When SrAlGe(11-20) surface in P-6m2 (10.8-Å-thick slab) is calculated with PBE, the surface energy σ is 0.76 J/m2.
We ran PW91 on BaTl2(10-11) surface in P6_3/mmc (8.0-Å-thick slab) (remark: doubtful: it includes the strain energy of another functional's geometry) and found that its surface energy σ is 0.53 J/m2.